Calculated properties

Formula	Case	Functional	Remark	Result
Zn2SiO4 in the amorphous state	reaction Si-O + CH3OH → Si-OCH3 + H-O of one molecule with one Si-O bond, at one 1.66 Å bond picked for a low transition state and for a low product, with the attacked Si bonded to 4 O, and the leaving O to 1 Si and 2 Zn at angles of 125° and 130° to the bond	r²SCAN+rVV10	a learned potential made the glass; the highest of 2 saddles	calculated band gap E_g at Γ for the transition structure 2.72 eV
amorphous GeSe	reaction Ge-Ge + HCl → Ge-Cl + H-Ge of one molecule with one Ge-Ge bond, at one 2.47 Å bond picked as typical, with the attacked Ge bonded to 2 Se and 2 Ge, and the leaving Ge to 2 Se and 2 Ge at angles of 91°, 102° and 151° to the bond	PBE0-D3(BJ) on r²SCAN+rVV10 geometries	a learned potential made the glass; the highest of 2 saddles; a higher saddle may lie on the way	calculated band gap E_g at Γ for the transition structure 1.96 eV
porous carbon-doped oxide (SiCOH) with a methyl-to-silicon ratio of 2:3 (Si27C18O45H54 supercell)	reaction Si-O + CH3OH → Si-OCH3 + H-O of one molecule with one Si-O bond, at one 1.63 Å bond selected for a low product energy, attacked Si coordinated by 3 O and 1 C, leaving O by 2 Si, Si–O–Si angle 138°	PBE0-D3(BJ) on r²SCAN+rVV10 geometries	the glass is a bond-switching model	calculated E_LUMO − E_HOMO at Γ for the starting cell without the molecule 7.82 eV; calculated cell bandgap at the Γ point with the molecule adjacent, prior to reaction 6.79 eV; calculated E_g(Γ) of the product cell 7.80 eV
GeSe2 in the amorphous state	reaction Se-Se + CH3OH → Se-OCH3 + H-Se of one molecule with one Se-Se bond, at one 2.38 Å bond picked for a low transition state, with the attacked Se bonded to 1 Ge and 1 Se, and the leaving Se to 1 Ge and 1 Se at an angle of 96° to the bond	PBE0-D3(BJ) on r²SCAN+rVV10 geometries	a learned potential made the glass	calculated E_LUMO − E_HOMO at Γ for the starting cell without the molecule 2.58 eV; calculated cell bandgap at the Γ point with the molecule adjacent, prior to reaction 2.58 eV; calculated E_g(Γ) of the product cell 2.54 eV
amorphous As2Se3	reaction As-As + HCl → As-Cl + H-As of one molecule with one As-As bond, at one 2.5 Å bond picked as typical, with the attacked As bonded to 2 Se and 1 As, and the leaving As to 2 Se and 1 As at angles of 89° and 101° to the bond	r²SCAN+rVV10	a learned potential made the glass	calculated E_LUMO − E_HOMO at Γ for the starting cell without the molecule 1.32 eV; calculated cell bandgap at the Γ point with the molecule adjacent, prior to reaction 1.27 eV; calculated E_g(Γ) of the product cell 1.31 eV
amorphous La2Si2O7	reaction La-O + HBr → La-Br + H-O of one molecule with one La-O bond, at one 2.64 Å bond picked for a low product, with the attacked La bonded to 9 O, and the leaving O to 3 La at angles of 95° and 138° to the bond	PBE0-D3(BJ) on r²SCAN+rVV10 geometries	a learned potential made the glass; the molecule falls apart with no barrier; the attacked bond doesn't fully break	calculated E_g(Γ) of the product cell 6.22 eV
low-density a-SiO2	reaction Si-O + NH3 → Si-NH2 + H-O of one molecule with one Si-O bond, site selected as typical, Si–O distance 1.61 Å, first shell of 4 O for the attacked Si and 2 Si for the leaving O, Si–O–Si = 146°	PBE0-D3(BJ) on r²SCAN+rVV10 geometries	the glass is a bond-switching model; the starting state may be no true minimum	calculated cell bandgap at the Γ point with the molecule adjacent, prior to reaction 6.63 eV
amorphous ZrSiO4	reaction Zr-O + NH3 → Zr-NH2 + H-O of one molecule with one Zr-O bond, at one 1.99 Å bond picked as typical, with the attacked Zr bonded to 6 O, and the leaving O to 3 Zr at angles of 107° and 119° to the bond	PBE0-D3(BJ) on r²SCAN+rVV10 geometries	a learned potential made the glass; the attacked bond doesn't fully break	calculated band gap E_g at Γ for the transition structure 5.96 eV; calculated E_g(Γ) of the product cell 6.06 eV
amorphous SiBCN with 8% H (modelled as Si28B24N54C8H10)	reaction B-N + CH3OH → B-OCH3 + H-N of one molecule with one B-N bond, at one 1.43 Å bond picked as typical, with the attacked B bonded to 2 N and 1 C, and the leaving N to 2 B and 1 Si at angles of 107° and 120° to the bond	PBE0-D3(BJ) on r²SCAN+rVV10 geometries	the glass is a bond-switching model; this glass's gap and easiest reactions may be those of defects; the highest of 2 saddles; the H passes by way of another atom; the attacked bond doesn't fully break	calculated band gap E_g at Γ for the transition structure 3.71 eV
amorphous SrTiO3	reaction Sr-O + H2 → Sr-H + H-O of one molecule with one Sr-O bond, at one 2.47 Å bond picked for a low product, with the attacked Sr bonded to 8 O, and the leaving O to 1 Ti and 2 Sr at angles of 102° and 117° to the bond	PBE0-D3(BJ) on r²SCAN+rVV10 geometries	a learned potential made the glass; reducing the cations instead may be far more favourable; the attacked bond doesn't fully break; a higher saddle may lie on the way	calculated band gap E_g at Γ for the transition structure 5.60 eV
amorphous Hf2Si2O5N2	reaction Si-N + HCl → Si-Cl + H-N of one molecule with one Si-N bond, at one 1.75 Å bond picked for a low transition state, with the attacked Si bonded to 2 O and 2 N, and the leaving N to 3 Si at angles of 110° and 120° to the bond	r²SCAN+rVV10	a learned potential made the glass; the attacked bond doesn't fully break; a higher saddle may lie on the way	calculated band gap E_g at Γ for the transition structure 3.23 eV
amorphous Ta3N5	reaction Ta-N + HBr → Ta-Br + H-N of one molecule with one Ta-N bond, at one 1.93 Å bond picked for a low transition state, with the attacked Ta bonded to 6 N, and the leaving N to 2 Ta at an angle of 145° to the bond	PBE0-D3(BJ) on r²SCAN+rVV10 geometries	a learned potential made the glass; the molecule falls apart with no barrier; the attacked bond doesn't fully break	calculated E_g(Γ) of the product cell 2.99 eV
borophosphosilicate glass (Si28B6P4O75, B:P:Si = 3:2:14)	reaction B-O + H2S → B-SH + H-O of one molecule with one B-O bond, for one 1.37 Å B–O bond chosen for a low-energy transition state, attacked B bonded to 3 O, leaving O bonded to 1 B and 1 Si with a bond angle of 118°	PBE0-D3(BJ) on r²SCAN+rVV10 geometries	the glass is a bond-switching model; the attacked bond doesn't fully break; a higher saddle may lie on the way	calculated band gap E_g at Γ for the transition structure 6.85 eV
Y2Si2O7 in the amorphous state	reaction Y-O + NH3 → Y-NH2 + H-O of one molecule with one Y-O bond, at one typical 2.3 Å bond of the attacked YO7 unit, leaving-group O attached to 1 Si and 3 Y, its other bonds at 98°, 105° and 129° to this one	PBE0-D3(BJ) on r²SCAN+rVV10 geometries	a learned potential made the glass; the attacked bond doesn't fully break	calculated band gap E_g at Γ for the transition structure 6.02 eV; calculated E_g(Γ) of the product cell 6.05 eV
phosphosilicate glass (PSG) with P:Si = 1:8 (Si32P4O74 model)	reaction P=O + H2 → P(H)-OH of one molecule with one P=O bond, one site chosen for a low-lying TS, bond length 1.46 Å, attacked P neighbors: 4 O, double-bond O neighbors: 1 P	PBE0-D3(BJ) on r²SCAN+rVV10 geometries	the glass is a bond-switching model	calculated E_LUMO − E_HOMO at Γ for the starting cell without the molecule 7.32 eV; calculated cell bandgap at the Γ point with the molecule adjacent, prior to reaction 7.36 eV; calculated E_g(Γ) of the product cell 7.32 eV
Si30C10O55H30 supercell representing OSG (SiCOH) with 1 terminal methyl per 3 Si	reaction Si-CH3 + CH3OH → Si-OCH3 + CH4 of one molecule with one Si-CH3 bond, for one representative 1.84 Å Si–C bond, attacked Si coordinated by 3 O and 1 C, leaving C by 3 H and 1 Si, at 109°, 111° and 112° to the breaking bond	PBE0-D3(BJ) on r²SCAN+rVV10 geometries	the glass is a bond-switching model	calculated E_LUMO − E_HOMO at Γ for the starting cell without the molecule 7.95 eV; calculated cell bandgap at the Γ point with the molecule adjacent, prior to reaction 7.00 eV; calculated band gap E_g at Γ for the transition structure 6.62 eV; calculated E_g(Γ) of the product cell 7.74 eV
WO3 in the amorphous state	reaction W-O + HF → W-F + H-O of one molecule with one W-O bond, site selected as typical, W–O distance 1.93 Å, first shell of 6 O for the attacked W and 2 W for the leaving O, W–O–W = 109°	PBE0-D3(BJ) on r²SCAN+rVV10 geometries	a learned potential made the glass; its cells are open ones, with large voids; the attacked bond doesn't fully break	calculated band gap E_g at Γ for the transition structure 4.49 eV; calculated E_g(Γ) of the product cell 4.54 eV
Zr2Al2O7 in the amorphous state	reaction Zr-O + HBr → Zr-Br + H-O of one molecule with one Zr-O bond, one typical site: 2.11 Å bond, attacked Zr with 7 O neighbors, leaving O with 1 Al and 2 Zr neighbors, angles to the bond 107° and 115°	PBE0-D3(BJ) on r²SCAN+rVV10 geometries	a learned potential made the glass	calculated E_LUMO − E_HOMO at Γ for the starting cell without the molecule 6.20 eV
In2O3 in the amorphous state	reaction In-O + H2S → In-SH + H-O of one molecule with one In-O bond, for one 2.12 Å In–O bond chosen for its low-energy transition state, attacked In coordinated by 6 O, leaving O by 3 In, In–O–In angles 93° and 102° to that bond	PBE0-D3(BJ) on r²SCAN+rVV10 geometries	a learned potential made the glass; the molecule falls apart with no barrier	calculated E_g(Γ) of the product cell 2.55 eV
a-Si:H supercell of composition H12Si108 (hydrogen atomic fraction 10%)	reaction Si-Si + H2S → Si-SH + H-Si of one molecule with one Si-Si bond, one site selected for a low TS, d(Si–Si) = 2.39 Å, neighbors: 4 Si (attacked atom), 4 Si (leaving atom), angles to the bond at the leaving atom = 94°, 120°, 124°	PBE0-D3(BJ) on r²SCAN+rVV10 geometries	a learned potential made the glass	calculated E_LUMO − E_HOMO at Γ for the starting cell without the molecule 2.33 eV; calculated cell bandgap at the Γ point with the molecule adjacent, prior to reaction 2.23 eV; calculated band gap E_g at Γ for the transition structure 2.21 eV; calculated E_g(Γ) of the product cell 2.27 eV
LaAlO3 in the amorphous state	reaction Al-O + NH3 → Al-NH2 + H-O of one molecule with one Al-O bond, for a representative 1.76 Å bond between the Al under attack (bound to 4 O) and the leaving-group O (bound to 2 Al and 1 La, at 120° and 134° to the bond)	PBE0-D3(BJ) on r²SCAN+rVV10 geometries	a learned potential made the glass; the attacked bond doesn't fully break	calculated band gap E_g at Γ for the transition structure 5.86 eV; calculated E_g(Γ) of the product cell 5.82 eV
Nb2O5 in the amorphous state	reaction Nb-O + HBr → Nb-Br + H-O of one molecule with one Nb-O bond, local geometry of one site selected for a low transition state: Nb–O 2.09 Å, Nb–O–Nb 127°, 5 O nearest neighbours at the attacked Nb, 2 Nb at the leaving O	r²SCAN+rVV10	a learned potential made the glass	calculated E_LUMO − E_HOMO at Γ for the starting cell without the molecule 3.30 eV
Al2SiO5 in the amorphous state	reaction Si-O + HCl → Si-Cl + H-O of one molecule with one Si-O bond, for one 1.57 Å Si–O bond chosen for a low-energy transition state, attacked Si bonded to 4 O, leaving O bonded to 1 Si and 1 Al with a bond angle of 134°	PBE0-D3(BJ) on r²SCAN+rVV10 geometries	a learned potential made the glass	calculated E_LUMO − E_HOMO at Γ for the starting cell without the molecule 6.62 eV; calculated cell bandgap at the Γ point with the molecule adjacent, prior to reaction 6.51 eV
MgSiO3 in the amorphous state	reaction Mg-O + NH3 → Mg-NH2 + H-O of one molecule with one Mg-O bond, at one typical 1.96 Å bond of the attacked MgO4 unit, leaving-group O attached to 1 Si and 3 Mg, its other bonds at 90°, 95° and 156° to this one	PBE0-D3(BJ) on r²SCAN+rVV10 geometries	a learned potential made the glass; the attacked bond doesn't fully break	calculated band gap E_g at Γ for the transition structure 5.68 eV; calculated E_g(Γ) of the product cell 5.50 eV